First-principles data

According to HSE06 on r2SCAN geometries, a Ga atom (with a share of the trapped electrons; neighbours O at 1.88, 1.95 and 1.95 Å; nearest metal In at 3.01 Å; 1.35 Å from the defect) at an O vacancy (charge 0; the missing O was bonded to 1 In and 2 Ga; nearest metals Ga at 1.3 Å, In at 1.9 Å, Ga at 2.0 Å, Zn at 3.3 Å and Ga at 3.4 Å) in amorphous In-Ga-Zn oxide (In:Ga:Zn = 1:4:1) (remark: such values missed their lab check; a learned potential made the glass; the sign means little, as η is near 1) has a quadrupole coupling C_Q of ⁷¹Ga of -17.5 MHz and a field-gradient asymmetry η of 0.98.
At the ωB97M-V with measured sublimation enthalpies level, the reaction Ru(hfac)2(CO)2(g) + 3 O2(g) + 10/3 NH3(g) → Ru(s) + 12 CO(g) + 5/3 N2(g) + 12 HF(g) (hfac: hexafluoroacetylacetonate) (remark: this method missed its lab check) shows a reaction enthalpy at 298 K of -8.12 eV.